Within ωB97M-V/SMD//B3LYP-D4, the second intermediate in the aqueous cleavage of the Si-Si bond of Si(OSiH3)(SiH3)2-SiH3 (a cluster model of silicon under its native oxide) by water (3 further explicit waters, in pure water, associative path; at this point: with the bond broken and a new group on the center) is found to have an intrinsic atomic orbital charge on the central Si of 1.01 e and an intrinsic atomic orbital charge on the leaving Si of -0.22 e.